Calculated properties

According to r2SCAN ΔSCF on r2SCAN+rVV10 geometries, a surface W atom (bonded to 10 W, and to 2 C and Mg of the adsorbate; 0.2 Å above the adsorbate-free surface's top heavy atom; one of 2 alike) beside intact adsorbed MgCp2 on bare W(110) (coverage 0.88 per nm²) (remark: its lab check passed, but had no case like this; partly dissociated, with a bond stretched by over 18%) has a core-level W 4f7/2 binding energy (from the Fermi level, calibrated to one measured line) of 31.29 eV, a core-level W 4f7/2 binding-energy shift (relative to the substrate's own line) of -0.10 eV, an initial-state part of the W 4f7/2 shift (relative to the substrate's own line) of 0.05 eV and a final-state (screening) part of the W 4f7/2 shift (relative to the substrate's own line) of -0.15 eV.